Q: What does PBEsol on rescaled r2SCAN geometries give for a free-standing (100) slab, 0.61 nm thick, of scandium trialuminide (space group Pm3̄m) (thickness 3 atomic layers, two Al-terminated surfaces, plus an ordered top-side H adlayer, areal density 6 at./nm²) (remark: this method missed its lab check on elements' work functions)?
A: The average work function of the top and bottom surfaces is 4.22 eV.